r²SCAN ΔSCF on r²SCAN+rVV10 geometries predicts that a surface Si atom (bonded to 2 Si, and to 2 O and Ru of the adsorbate; 0.1 Å above the adsorbate-free surface's top heavy atom; one of 2 alike) beside reacted RuO4 (split into Ru (on Si), 2 × OH (with H from the slab, on Si) and 2 × O (on Si)) on H-terminated Si(111) (one H per top-layer Si atom) (adsorbed at an areal density of 0.87/nm²) (remark: its lab check passed, but had no case like this; other products may be lower) has a Si 2p3/2 BE (vs. E$_{vac}$ of the adsorbate-free surface, one-point calibration to experiment) of 105.21 eV, a Si 2p3/2 BE shift from the substrate signal of 1.22 eV, a ΔBE_initial(Si 2p3/2) vs. substrate peak of 0.78 eV and a final-state contribution to the Si 2p3/2 core-level shift relative to the substrate peak of 0.44 eV.
HSE06 ΔSCF on r²SCAN+rVV10 geometries gives a surface Si atom (bonded to 4 O; 2.2 Å below the adsorbate-free surface's top heavy atom) beside reacted RuO4 (turned into CH3O4Ru (with CH3 from the slab, on Si)) on amorphous SiO$_2$ with a surface Si-CH$_3$ density of 4.1 nm⁻² (adsorbed at an areal density of 0.69/nm²) (remark: its lab check passed, but had no case like this; one small patch, and a learned potential made the glass; other products may be lower) a Si 2p3/2 BE (vs. E$_{vac}$ of the adsorbate-free surface, one-point calibration to experiment) of 108.06 eV and a Si 2p3/2 BE shift from the substrate signal of -0.05 eV.